4H-carborundum, Fᵢ, 4H polytype, charge -1 by DFT (PBEsol) (remark: from a small supercell, whose images affect the defect strongly) → on-site force constant of F along the softest direction 13.7 eV/Å², on-site IFC of F (intermediate axis) 15.8 eV/Å², largest eigenvalue of the on-site force-constant matrix of F 15.8 eV/Å²
cubic gallium(III) phosphide, F_P, charge +2, F relaxed off the site by HSE06 hybrid DFT → on-site force constant of F along the softest direction 2.0 eV/Å², on-site IFC of F (intermediate axis) 3.3 eV/Å², largest eigenvalue of the on-site force-constant matrix of F 4.6 eV/Å²
α-gallium(III) nitride, Fᵢ, charge -1 by r2SCAN meta-GGA → on-site force constant of F along the softest direction 11.9 eV/Å², on-site IFC of F (intermediate axis) 15.9 eV/Å², largest eigenvalue of the on-site force-constant matrix of F 15.9 eV/Å²
cubic boron monoarsenide, F_As, charge -1, 1 unpaired electron, F relaxed off the site by r2SCAN meta-GGA → on-site force constant of F along the softest direction 3.2 eV/Å², on-site IFC of F (intermediate axis) 3.3 eV/Å², largest eigenvalue of the on-site force-constant matrix of F 30.1 eV/Å²